Simulation summary

compound  symmetry  functional  result
LaMnSi2  P21/m  r2SCAN  occupation n_5d per La atom 2.3; centroid of the occupied La 5d PDOS (EF = 0) -2.62 eV; occupation n_4f per La atom 0.2; centroid of the occupied La 4f PDOS (EF = 0) -1.84 eV; occupation n_3d per Mn atom 5.7; centroid of the occupied Mn 3d PDOS (EF = 0) -2.66 eV
YPdPt2Si2  #164  r2SCAN  occupation n_4d per Y atom 2.0; centroid of the occupied Y 4d PDOS (EF = 0) -3.01 eV; occupation n_4d per Pd atom 9.3; centroid of the occupied Pd 4d PDOS (EF = 0) -3.92 eV; occupation n_5d per Pt atom 8.9; centroid of the occupied Pt 5d PDOS (EF = 0) -4.59 eV
La4GaSeS2  #10  r2SCAN+rVV10  occupation n_5d per La atom 2.0; centroid of the occupied La 5d PDOS (EF = 0) -2.75 eV; occupation n_4f per La atom 0.2; centroid of the occupied La 4f PDOS (EF = 0) -2.26 eV; occupation n_4s per Ga atom 1.2; centroid of the occupied Ga 4s PDOS (EF = 0) -5.54 eV
CaCoNiB2  #119  r2SCAN  occupation n_3d per Co atom 7.9; centroid of the occupied Co 3d PDOS (EF = 0) -2.54 eV; occupation n_3d per Ni atom 8.7; centroid of the occupied Ni 3d PDOS (EF = 0) -3.23 eV; occupation n_2p per B atom 2.7; centroid of the occupied B 2p PDOS (EF = 0) -3.53 eV